| Crystal | Space group | System | Functional | Remark | Result |
|---|---|---|---|---|---|
| monoclinic HfO₂ | P2₁/c | C(O)–Liᵢ pair, charge 0, spin 1/2, on the O site with 4 Hf at a mean 2.20 Å, about C1 symmetry, nucleus: O with 3 Hf at 2.07 to 2.17 Å and 1 Li at 2.08 Å, 2.79 Å from the atom with the most spin | HSE06 | - | principal component of A(¹⁷O) with the smallest absolute value -5.29 MHz; ¹⁷O principal hyperfine coupling constant (middle by magnitude) -5.42 MHz; oxygen-17 hyperfine interaction tensor eigenvalue farthest from zero -14.7 MHz; A_iso^core(¹⁷O) 2.25 MHz |
| bare GaAs (110) substrate | - | N atom (in NH2; bonded to 2 H, and to Ga of the surface) of the adsorbed product of the step NH3 → NH2* + H* (NH3 dissociates at a bond to H), adsorbed at an areal density of 0.74/nm² | r2SCAN ΔSCF on r2SCAN+rVV10 geometries | not checked against measurements; the product may have lower forms | N 1s BE shift from N with 3 bonded H neighbors in NH₃ vapor -3.66 eV; initial-state contribution to the N 1s core-level shift relative to N bonded to 3 H in gas-phase NH₃ -0.19 eV; core-hole screening part of the N 1s CLS relative to N coordinated to 3 H in an isolated NH₃ molecule -3.47 eV |
| dissociation of BN(C(CH₃)(NCH₃))(CH₃)* into Me-amd* and B* on the Co(0001) surface | - | Me-amd: N,N'-dimethylacetamidinate | harmonic transition-state theory on r2SCAN+rVV10//rev-vdW-DF2 | the same calculation in rev-vdW-DF2 missed its lab check on barriers | base-10 logarithm of the forward reaction rate constant in s⁻¹ at 200 °C -6.2; base-10 logarithm of the forward reaction rate constant in s⁻¹ at 300 °C -3.0; base-10 logarithm of the forward reaction rate constant in s⁻¹ at 400 °C -0.7; log10 k_b (s⁻¹ per site, unit coverages) at 300 °C 8.9 |
| Br-covered Si(001)-2×1 | - | neutral Ga atom on Si's site, 2.36 nm² simulation cell | rev-vdW-DF2//r2SCAN+rVV10 | r2SCAN+rVV10 missed its lab check | ΔE(9→6), negative when favorable -0.02 eV; ΔE_seg (ninth layer to top layer, Br of that site removed as ½ Br₂), negative if favourable 1.02 eV |
| Mo3Si | Pm-3n | free-standing 0.74 nm thick (111) film, 11 atomic layers, both faces Si-terminated | PBEsol on rescaled r2SCAN geometries | this method missed its lab check on elements' work functions | Φ 4.38 eV |
| water-induced splitting of the Si–N linkage of SiF₃-NHSiH₃ (a molecular model of silicon nitride) in aqueous media | - | no extra explicit waters, [etchant] = 1 mol/L, by an associative mechanism | PBE0-D3(BJ)/SMD//B3LYP-D4 | this method missed its lab check; ωB97M-V's Si-N barriers are far below those from measured etch rates | effective activation Gibbs energy at 25 °C (maximum rise above the lowest preceding minimum, reactants included) 98.0 kJ/mol; log10 k (Eyring, per bond, k in s⁻¹, 25 °C, pure water) -4.4 |
| surface reaction SiH₄* → SiH₃* + H* over CoSi(100) (Co/Si termination) at a Me-amd coverage of 3.2 per nm² | - | 1.56 nm² cell, Me-amd: N,N'-dimethylacetamidinate | RPBE//rev-vdW-DF2 | the layer has a lower arrangement that the search missed; the clean surface's cell may differ in width; the clean surface's value is doubtful | transition-state destabilisation relative to the clean surface, both energies referenced to the gas (positive = less stable) 1.11 eV |
| clean wurtzite ZnO(10-10) | - | surface Zn atom (bonded to 3 O, and to O of the adsorbate; level with the adsorbate-free surface's top heavy atom; Zn-O 1.90 to 1.99 Å, Zn-adsorbate O 1.98 Å) beside reacted HCOOH (split into CHO2 (on Zn) and H (on O)), adsorbed at an areal density of 0.75/nm² | HSE06 ΔSCF on r2SCAN+rVV10 geometries | its calibration, in a metal, may not carry over; other products may be lower | E_B(Zn 2p3/2) (adsorbate-free surface E_vac = 0, calibrated to one experimental line) 1026.18 eV |
| Hf(NH₃)F₂ on the Hf/N-terminated (100) surface of HfN | - | - | rev-vdW-DF2 | some starts fell apart, so it may be short-lived | nearest surface N distance from adsorbate Hf 2.09 Å; minimum Hf-Hf bond length between adsorbate and surface 3.15 Å; nearest surface Hf distance from adsorbate F 2.27 Å; intramolecular Hf–F bond length of the adsorbed species 2.06 Å; intramolecular Hf–N bond length of the adsorbed species 2.38 Å; r_max(N–H), adsorbate-internal bonds 1.03 Å |
| amorphous In-Ga-Zn oxide (In:Ga:Zn = 1:1:4) | - | Zn atom (bonded to 5 O; 2.66 Å from the defect) at interstitial H (charge +1; as a hydroxyl; nearest metals Zn at 2.4 Å, Zn at 2.5 Å, Zn at 2.5 Å, Zn at 2.7 Å and In at 3.2 Å) | r2SCAN | such values missed their lab check; a learned potential made the glass | ⁶⁷Zn quadrupolar coupling constant C_Q -15.0 MHz; EFG asymmetry parameter η 0.53 |
| Sr-Ge co-doped wurtzite GaN with 8.33% Sr and 8.33% Ge on the cation sites | - | stress-free, one Ga₄₀Sr₄Ge₄N₄₈ SQS, homogeneous ferroelectric reversal along the path through the layered-hexagonal nonpolar reference | LDA | not checked against measurements | energy barrier to polarisation reversal, ΔE_b 437.7 meV per formula unit; energy of the switched state relative to the initial state, with the dopant sites unchanged 3.7 meV per formula unit; P_sp (half the switching charge along c) 131.8 μC/cm² |
| monoclinic ZrO₂ | - | point defect Os(Zr), charge +1, spin 3/2, about C1 symmetry, nucleus: Zr with 7 O at 2.04 to 2.25 Å, 3.22 Å from the atom with the most spin | r2SCAN on HSE06 geometries | hardly checked against measurements for such a metal; the isotropic part is numerically unsure by about 3 MHz; the isotropic part lacks core polarization; in a test radical the isotropic part was over 25% off the all-electron value | ⁹¹Zr isotropic hyperfine coupling constant -6.90 MHz |
| reaction Ru(Me-amd)2(CO)2* → Ru(Me-amd)2(CO)* + CO* on Ru(0001) precovered with 5.0 O per nm² | - | 1.59 nm² cell, Me-amd: N,N'-dimethylacetamidinate | RPBE//rev-vdW-DF2 | - | apparent activation energy relative to the gas-phase reactant 0.82 eV |
| inward migration of hydrogen at the Co/Si-terminated (110) surface of CoSi₂ | - | at 9.9 H nm⁻² (8 in the cell), for the most weakly bound adatom with the others left on the surface: lowest-energy surface site → lowest-energy site down to 2.15 Å, tunneling ignored | rev-vdW-DF2 + harmonic transition-state theory | not checked against measurements; metastable, as a structure with another adatom moved lies lower; rough, as the saddle is mainly a motion of other atoms; the saddle leads to a state with another adatom moved | base-10 logarithm of the rate constant in s⁻¹ at 200 °C -0.1; base-10 logarithm of the rate constant in s⁻¹ at 300 °C 2.2; base-10 logarithm of the rate constant in s⁻¹ at 400 °C 3.9 |
| BN | F-43m | point defect Na(B), q = -2 | HSE06 (partly with r2SCAN force constants) + T-matrix | not checked against measurements; the defect's scattering is probably a little low; a charged defect's resonance can depend on the cell's size | lowest resonant phonon-scattering frequency, sharp or broad, from the scattering phase shifts 7.8 THz |
| hydroxylated α-Al2O3(0001), with 5.1 terminal OH and 5.1 bridging OH per nm² | - | C atom (bonded to H and 2 C; one of 5 alike) of intact adsorbed aniline, coverage 0.73 per nm² | HSE06 ΔSCF on r2SCAN+rVV10 geometries | not checked against measurements; at best metastable, as a reacted form is lower; a bond of the surface opens | C 1s XPS binding-energy shift w.r.t. C bonded to H and 2 C in gas-phase benzenamine, averaged over 5 such atoms 1.36 eV |
| Ir(CH₂CHCH₂)(CO)₂(ads) → Ir(CH₂CHCH₂)(CO)(ads) + CO(ads) on Ir(100) | - | - | RPBE//rev-vdW-DF2 | this method puts whole depositions too far uphill | reaction energy with each species adsorbed separately -0.51 eV |
| Zr diffusion along the Σ5 (310)[001] symmetric tilt grain boundary in bcc Mo | - | - | RPBE | the same calculation in r2SCAN missed its lab check; may depend on the cell's width | migration activation energy E_m of interstitial(cy) Zr parallel to [001] 0.90 eV; migration activation energy E_m of interstitial(cy) Zr parallel to [1-30] 2.61 eV |
| a shorted capacitor of polar (Pca21) Hf0.5Zr0.5O2 (001) between N-ended TiN(111) electrodes | - | 8 cation planes thick, ordered alloy, rock-salt TiN strained to fit the film, abrupt single-domain model, polarization counted from cubic fluorite, with 1/2 O removed for each outermost cation at its top interface, polarized toward the top interface, planes counted from the interface that the polarization points away from | r2SCAN+rVV10 | not checked against measurements; an electrode reconstructed | Bader charge averaged over the cations in cation plane 1 2.62 e; Bader charge averaged over the cations in cation plane 2 2.67 e; Bader charge averaged over the cations in cation plane 3 2.67 e; Bader charge averaged over the cations in cation plane 4 2.67 e; Bader charge averaged over the cations in cation plane 5 2.67 e; Bader charge averaged over the cations in cation plane 6 2.67 e |
| addition of one C₉H₆NO⁻ ligand to [Cu(H₂O)₄]⁺ in water to form neutral [Cu(C₉H₆NO)(H₂O)] with loss of 3 H₂O | - | ligand, in any protonation state: 8-hydroxyquinolinate | r2SCAN-D4/SMD//B3LYP-D4 with 12 explicit outer waters | the same calculation in ωB97M-V/SMD missed its lab check; the method's mean absolute error on like measurements is 2.9 log units | common logarithm of the equilibrium binding constant at 25 °C 10.3 |
| an O vacancy near the interface of HfO2/SiO2 on Si(001) | - | 0.8 Å into the amorphous SiO2 from interface 3, the second interface of SiO2 with HfO2, at a site bonded to 2 Hf + 1 Si | HSE06 | one site in one model; shallow levels aren't counted; the defect moves or rebonds away from this site | defect charge stable across the Si bandgap 0.00 e |
| tungsten silicide (WSi₂) | I4/mmm | freestanding 1.14-nm-thick (110)-oriented thin film, thickness: 5 atomic layers, top-side adsorbate: ordered O at 5.6 atoms/nm², temperature: 300 K, transport direction: [1-10] | PBEsol + non-self-consistent spin-orbit coupling on rescaled r2SCAN geometries | not checked against measurements | ballistic Landauer conductance per unit width at μ − E_F = -0.2 eV 5.64 G₀/nm; ballistic Landauer conductance per unit width at μ − E_F = -0.1 eV 5.46 G₀/nm; ballistic Landauer conductance per unit width at μ − E_F = +0.1 eV 4.98 G₀/nm; ballistic Landauer conductance per unit width at μ − E_F = +0.2 eV 4.67 G₀/nm |
| gas-phase oxygen atom transfer reaction RhCl(PF₃)₂ + N₂O → RhOCl(PF₃)₂ + N₂ | - | - | ωB97X-D3(BJ) | a species has a lower, rearranged form | r(Rh–O) for the bond formed in the first product 1.77 Å; Mayer's bond order for the new rhodium-oxygen bond in the first-listed product 1.43; first product's Hirshfeld charge on rhodium 0.21 e |
| crystalline CuCl | F-43m | etch reaction CuCl(s) + 2 CO(g) → CuCl(CO)2(g) | RPBE//r2SCAN+rVV10 | only r2SCAN+rVV10 has a lab check's verdict | energy of the overall reaction per atom removed -0.82 eV |